{"formula": "gaseous Hf(CH2Ph)Cl3", "case": "name: (benzyl)trichlorohafnium", "xc": "G0W0@ωB97X-D3(BJ)//ωB97X-D3(BJ)", "remark": "not checked against measurements", "binding energy of occupied level 25 counted down from the HOMO, degenerate levels counted once [eV]": 27.2}